r2SCAN on PBEsol geometries run on CuAl2 (I4/mcm), H atoms randomly occupying interstitial sites, 11.9 per 100 lattice sites finished: approximate percentage of the projected density of states at E_F on Cu atoms = 55 %, approximate percentage of the projected density of states at E_F on Al atoms = 44 %, approximate percentage of the projected density of states at E_F on H atoms = 1 %
RPBE//r2SCAN+rVV10 run on (100) crystal plane of beta-phase ZrF4, as a surface, reaction Zr(hfac)4* → Zr vacancy + Zr(hfac)4(g) at a top Zr atom (originally bonded to 6 F), 1.54 nm² cell (remark: not checked against measurements; a state may be metastable; crowded by its periodic images) finished: etch product desorption energy = -2.18 eV
DFT-r2SCAN run on monoclinic ZrO2, carbon interstitial migration, path: the lowest for long-range travel within one plane, charge -2 (remark: not checked against measurements) finished: lowest principal value of the elastic dipole difference, saddle point minus orientation-averaged ground state (positive = expansive) = -6.0 eV, intermediate principal value of the saddle-point elastic dipole tensor relative to the orientation-averaged ground state (positive = expansive) = 1.3 eV, maximum eigenvalue of the elastic dipole difference P_saddle − ⟨P_gs⟩, with ⟨ ⟩ the average over orientations (positive = expansive) = 9.6 eV
r2SCAN with semicore states run on amorphous Ga-Zn oxide (Ga:Zn = 1:2), Ga atom (bonded to 4 O at 1.83 to 1.88 Å) (the highest in coupling of 3 such), defect-free, quenched sample 2 (remark: such values missed their lab check; a learned potential made the glass) finished: C_Q (e²qQ/h) of ⁷¹Ga = 22.0 MHz